First-principles data

[TM] Au2SeCl2 in P-1, triclinic (remark: doubtful: the gap is so narrow that the bands may be inverted): mean electron effective mass = 0.58 electron masses
[DFT-PBEsol] Be4SO3 in Imma, orthorhombic: mean electron effective mass = 0.54 electron masses
[r²SCAN-L] Na3Ba3PBi2 in P-62m, hexagonal: mean electron effective mass = 0.18 electron masses
[MGGAC] RbNaSe in P4/nmm, tetragonal: mean electron effective mass = 0.30 electron masses
[SOGGA] Cu2ZnCl4 in I-42m, tetragonal: mean electron effective mass = 0.33 electron masses
[PBEsol+D3(BJ)+SOC] AsSeCl in P3m1, sheet, 2 layers: mean electron effective mass = 0.26 electron masses
[optB86b-vdW] Th2S2SeH2 in R-3m, rhombohedral: mean electron effective mass = 0.73 electron masses
[DFT-PBEsol] Sr2ZnPAs in Cmc21: mean electron effective mass = 0.14 electron masses
[DFT-PBEsol] CsNa2TaSe4 in I-42m: mean electron effective mass = 0.91 electron masses
[DFT (r2SCAN)] Ca6HfSe6S2 in I4/mmm, tetragonal: mean electron effective mass = 0.56 electron masses
[optB88-vdW] ordered Hf0.5Zr0.5Si0.5Ge0.5O4 in I-4m2, tetragonal: mean electron effective mass = 0.79 electron masses
[GLLB-SC] ordered BaSe0.75Te0.25 in I4/mmm, tetragonal (remark: doubtful): mean electron effective mass = 0.42 electron masses
[optB86b-vdW] InTe in R-3m, rhombohedral, two-dimensional crystal, 2 layers: mean electron effective mass = 0.12 electron masses
[HSE06+D3] SnZrBr6 in C2/m, sheet, 1 layer: mean electron effective mass = 0.62 electron masses
[PBEsol+D3] Te2SeO7 in Pmn21, orthorhombic: mean electron effective mass = 1.31 electron masses
[rVV10] CrSeI in P21/m, monoclinic, two-dimensional crystal, 2 layers (remark: doubtful): mean electron effective mass = 0.48 electron masses
[rVV10] ScSbSe2Te in Cm, monoclinic, two-dimensional crystal, 1 layer: mean electron effective mass = 0.34 electron masses
[DFT (r2SCAN)] Li2RaGeTe2Se2 in Fmm2, orthorhombic: mean electron effective mass = 0.39 electron masses
[DFT (LDA)] TlInF3 in I4/mmm, tetragonal: mean electron effective mass = 0.78 electron masses
[optB88-vdW] CaMgNbN3 in C2, monoclinic: mean electron effective mass = 0.60 electron masses
[DFT-PBEsol] Zn5S2SeTe2 in R3m: mean electron effective mass = 0.10 electron masses
[DFT (LDA)] Sr2MgS3 in P-3m1, trigonal: mean electron effective mass = 0.39 electron masses
[hybrid DFT (HSE06)] ordered Sr0.5Ca0.5Co2GaB in C2, monoclinic (remark: doubtful): mean electron effective mass = 0.35 electron masses
[DFT (r2SCAN)] CaAlSiN3 in P21, monoclinic: mean electron effective mass = 1.12 electron masses